According to HSE, Ba3Si2Te6 (R-3c) has a volume of 39.4 Å³/atom.
At the r²SCAN+rVV10 level, K3Si2As3 (No. 8) (spin-paired calculation) shows a volume of 31.1 Å³/atom.
According to r²SCAN+rVV10, GdSc22CrTe12Se24 (No. 25) has a volume of 26.6 Å³/atom.
At the HSE level, Ba3SrC6 (No. 8) shows a computed lowest direct bandgap of 1.13 eV and a computed electronic band gap E_g with SOC included of 1.13 eV.